Calculated properties

Compound	System	Functional	Remark	Result
single gas-phase pair of neutral N and Re atoms	spin-polarized (unrestricted), lowest state found	scalar-relativistic r2SCAN	-	net unpaired electron count at an internuclear distance of 1.1 Å 2; net unpaired electron count at an internuclear distance of 1.2 Å 2
single gas-phase pair of neutral Mn and Cu atoms	spin-polarized (unrestricted), lowest state found	scalar-relativistic LDA	unlike r2SCAN's	net unpaired electron count at an internuclear distance of 1.2 Å 2
single gas-phase pair of neutral Ga and Y atoms	spin-polarized (unrestricted), lowest state found	scalar-relativistic CCSD(T)	unlike r2SCAN's	net unpaired electron count at an internuclear distance of 0.9 Å 0.00; net unpaired electron count at an internuclear distance of 2.2 Å 2
single gas-phase pair of neutral Sc and Pt atoms	spin-polarized (unrestricted), lowest state found	scalar-relativistic Hartree-Fock	unlike r2SCAN's	net unpaired electron count at an internuclear distance of 0.45 Å 3
single gas-phase pair of neutral Br and Y atoms	spin-polarized (unrestricted), lowest state found	scalar-relativistic ωB97M-V	unlike r2SCAN's	net unpaired electron count at an internuclear distance of 1 Å 0.00; net unpaired electron count at an internuclear distance of 1.2 Å 2; net unpaired electron count at an internuclear distance of 1.3 Å 2; net unpaired electron count at an internuclear distance of 1.4 Å 0.00
single gas-phase pair of neutral Se and Sr atoms	spin-polarized (unrestricted), lowest state found	scalar-relativistic ωB97M-V	unlike r2SCAN's	net unpaired electron count at an internuclear distance of 1.3 Å 0.00
single gas-phase pair of neutral Al and P atoms	spin-polarized (unrestricted), lowest state found	scalar-relativistic PBE0	unlike r2SCAN's	net unpaired electron count at an internuclear distance of 0.125 Å 2
single gas-phase pair of neutral Cl and Tc atoms	spin-polarized (unrestricted), lowest state found	scalar-relativistic r2SCAN	-	net unpaired electron count at an internuclear distance of 1.2 Å 0.00; net unpaired electron count at an internuclear distance of 1.3 Å 4; net unpaired electron count at an internuclear distance of 1.4 Å 4; net unpaired electron count at an internuclear distance of 1.5 Å 4; net unpaired electron count at an internuclear distance of 1.6 Å 4; net unpaired electron count at an internuclear distance of 1.8 Å 4
single gas-phase pair of neutral Be and P atoms	spin-polarized (unrestricted), lowest state found	scalar-relativistic r2SCAN	-	net unpaired electron count at an internuclear distance of 0.3 Å 1; net unpaired electron count at an internuclear distance of 0.35 Å 1; net unpaired electron count at an internuclear distance of 0.4 Å 1; net unpaired electron count at an internuclear distance of 0.45 Å 1; net unpaired electron count at an internuclear distance of 0.5 Å 1; net unpaired electron count at an internuclear distance of 0.6 Å 1
an isolated pair of neutral Sn and Te atoms	lowest electronic state found, spin-unrestricted	scalar-relativistic Hartree-Fock	unlike r2SCAN's	net unpaired electron count at an internuclear distance of 0.6 Å 6
single gas-phase pair of neutral Ba and Tl atoms	spin-polarized (unrestricted), lowest state found	scalar-relativistic r2SCAN	spin-contaminated, so the true ground state's may differ	net unpaired electron count at an internuclear distance of 1 Å 1
single gas-phase pair of neutral B and Ta atoms	spin-polarized (unrestricted), lowest state found	scalar-relativistic r2SCAN	spin-contaminated, so the true ground state's may differ	net unpaired electron count at an internuclear distance of 0.25 Å 0.00; net unpaired electron count at an internuclear distance of 0.3 Å 0.00; net unpaired electron count at an internuclear distance of 0.35 Å 0.00; net unpaired electron count at an internuclear distance of 0.7 Å 0.00; net unpaired electron count at an internuclear distance of 0.8 Å 0.00
an isolated pair of neutral Ar and I atoms	lowest electronic state found, spin-unrestricted	scalar-relativistic PBE0	unlike r2SCAN's	net unpaired electron count at an internuclear distance of 0.25 Å 3
single gas-phase pair of neutral Ne and Rh atoms	spin-polarized (unrestricted), lowest state found	scalar-relativistic r2SCAN	spin-contaminated, so the true ground state's may differ	net unpaired electron count at an internuclear distance of 1.8 Å 1
single gas-phase pair of neutral I and Ir atoms	spin-polarized (unrestricted), lowest state found	scalar-relativistic Hartree-Fock	unlike r2SCAN's	net unpaired electron count at an internuclear distance of 1.2 Å 0.00
single gas-phase pair of neutral He and B atoms	spin-polarized (unrestricted), lowest state found	scalar-relativistic MP2	unlike r2SCAN's	net unpaired electron count at an internuclear distance of 0.3 Å 1
an isolated pair of neutral Mg and Mo atoms	lowest electronic state found, spin-unrestricted	scalar-relativistic r2SCAN	-	net unpaired electron count at an internuclear distance of 0.25 Å 0.00; net unpaired electron count at an internuclear distance of 0.3 Å 0.00; net unpaired electron count at an internuclear distance of 0.35 Å 0.00; net unpaired electron count at an internuclear distance of 0.4 Å 0.00; net unpaired electron count at an internuclear distance of 0.45 Å 2; net unpaired electron count at an internuclear distance of 0.8 Å 2
an isolated pair of neutral O and As atoms	lowest electronic state found, spin-unrestricted	scalar-relativistic r2SCAN	-	net unpaired electron count at an internuclear distance of 0.15 Å 3; net unpaired electron count at an internuclear distance of 0.2 Å 3; net unpaired electron count at an internuclear distance of 0.25 Å 1; net unpaired electron count at an internuclear distance of 0.3 Å 1; net unpaired electron count at an internuclear distance of 0.35 Å 1; net unpaired electron count at an internuclear distance of 0.4 Å 1
single gas-phase pair of neutral Na and Ge atoms	spin-polarized (unrestricted), lowest state found	scalar-relativistic r2SCAN	-	net unpaired electron count at an internuclear distance of 1.6 Å 3; net unpaired electron count at an internuclear distance of 1.8 Å 3; net unpaired electron count at an internuclear distance of 2 Å 3; net unpaired electron count at an internuclear distance of 2.2 Å 3; net unpaired electron count at an internuclear distance of 2.4 Å 3
single gas-phase pair of neutral Ge and Sn atoms	spin-polarized (unrestricted), lowest state found	scalar-relativistic Hartree-Fock	unlike r2SCAN's	net unpaired electron count at an internuclear distance of 0.4 Å 2; net unpaired electron count at an internuclear distance of 1.8 Å 2
an isolated pair of neutral Mg and Cr atoms	lowest electronic state found, spin-unrestricted	scalar-relativistic r2SCAN	spin-contaminated, so the true ground state's may differ	net unpaired electron count at an internuclear distance of 1.2 Å 2; net unpaired electron count at an internuclear distance of 1.3 Å 4; net unpaired electron count at an internuclear distance of 1.4 Å 4; net unpaired electron count at an internuclear distance of 1.5 Å 4
an isolated pair of neutral Pd and Hg atoms	lowest electronic state found, spin-unrestricted	scalar-relativistic r2SCAN	-	net unpaired electron count at an internuclear distance of 2 Å 0.00; net unpaired electron count at an internuclear distance of 2.2 Å 0.00; net unpaired electron count at an internuclear distance of 2.4 Å 0.00
single gas-phase pair of neutral V and Hf atoms	spin-polarized (unrestricted), lowest state found	scalar-relativistic MP2	less sure, as one determinant describes the pair poorly; unlike r2SCAN's	net unpaired electron count at an internuclear distance of 1.6 Å 1
an isolated pair of neutral Ga and Au atoms	lowest electronic state found, spin-unrestricted	scalar-relativistic Hartree-Fock	unlike r2SCAN's	net unpaired electron count at an internuclear distance of 1.3 Å 2
single gas-phase pair of neutral Br and Re atoms	spin-polarized (unrestricted), lowest state found	scalar-relativistic MP2	unlike r2SCAN's	net unpaired electron count at an internuclear distance of 1.5 Å 0.00
an isolated pair of neutral Cr and Ba atoms	lowest electronic state found, spin-unrestricted	scalar-relativistic MP2	less sure, as one determinant describes the pair poorly; unlike r2SCAN's	net unpaired electron count at an internuclear distance of 1.8 Å 0.00
single gas-phase pair of neutral H and Ni atoms	spin-polarized (unrestricted), lowest state found	scalar-relativistic r2SCAN	-	net unpaired electron count at an internuclear distance of 0.25 Å 1; net unpaired electron count at an internuclear distance of 0.3 Å 1; net unpaired electron count at an internuclear distance of 0.35 Å 1; net unpaired electron count at an internuclear distance of 0.4 Å 1; net unpaired electron count at an internuclear distance of 0.45 Å 1; net unpaired electron count at an internuclear distance of 0.5 Å 1
single gas-phase pair of neutral Ar and Os atoms	spin-polarized (unrestricted), lowest state found	scalar-relativistic PBE0	unlike r2SCAN's	net unpaired electron count at an internuclear distance of 2 Å 2
single gas-phase pair of neutral Sc and Ti atoms	spin-polarized (unrestricted), lowest state found	scalar-relativistic MP2	unlike r2SCAN's	net unpaired electron count at an internuclear distance of 1.2 Å 1
an isolated pair of neutral As and Pt atoms	lowest electronic state found, spin-unrestricted	scalar-relativistic r2SCAN	-	net unpaired electron count at an internuclear distance of 0.35 Å 1; net unpaired electron count at an internuclear distance of 0.4 Å 1; net unpaired electron count at an internuclear distance of 0.45 Å 1; net unpaired electron count at an internuclear distance of 0.5 Å 1; net unpaired electron count at an internuclear distance of 0.6 Å 1; net unpaired electron count at an internuclear distance of 0.7 Å 1
an isolated pair of neutral Ba and Ta atoms	lowest electronic state found, spin-unrestricted	scalar-relativistic r2SCAN	-	net unpaired electron count at an internuclear distance of 2.6 Å 5
single gas-phase pair of neutral P and Ir atoms	spin-polarized (unrestricted), lowest state found	scalar-relativistic r2SCAN	-	net unpaired electron count at an internuclear distance of 2 Å 0.00